Computed values

the study of doping limits (r2SCAN, against HSE06's band edges) run on delafossite CuGaO₂ finished: p-type doping limit relative to the valence band maximum = -0.70 eV, E_CBM − E_pin for n-type doping = 0.64 eV
r²SCAN run on Sn₄Nb₈W₅O₃₉ in P4, (100) slab (remark: perhaps lowered by a distortion) finished: E_surf = 0.81 J m⁻²